Crystal	Space group	Case	Functional	Remark	Defect formation enthalpy ΔHf [eV]
monoclinic Ga₄Al₄As₇Sb	Cm, #8	neutral Ga-site vacancy (VGa) (site 2 of 4), 32-atom cell, μi = μi(pure element)	SCAN+rVV10	doubtful: it includes the strain energy of another functional's geometry	2.84
trigonal Pd-Au-In-Sn compound PdAu₃In₃Sn₃	P3m1, #156	neutral Pd antisite on the Sn site (PdSn) (6-fold site), 30-atom cell, μi = μi(pure element)	r2SCAN+rVV10	-	0.45
trigonal Mo₃S₅Se	P3m1, #156	neutral S antisite on the Se site (SSe), 36-atom cell, μi = μi(pure element)	optB88-vdW	doubtful: it includes the strain energy of another functional's geometry	-0.91
SrPd2In	P63/mmc	neutral Sr vacancy, 32-atom cell, from the pure elements	AM05	doubtful: it includes the strain energy of another functional's geometry	3.80
CaMo2Ge2C	P4/mmm	neutral Mo vacancy, 24-atom cell, from the pure elements	PET-OMat-S (machine-learned potential)	-	2.41
cubic Ba₄SrB₃N₆	Im-3m, #229	neutral N-site vacancy (VN), 28-atom cell, μi = μi(pure element)	MACE-MPA-0 (machine-learned potential)	-	4.02
TiGeO4	Cm	neutral Ti interstitial, 36-atom cell, from the pure elements	r2SCAN+rVV10	-	-0.56
tin sulfide Sn₂S₃	-	neutral Sn-site vacancy (VSn) (6-fold site) in a sheet, 30-atom host supercell, S-rich regime	HSE06	-	1.10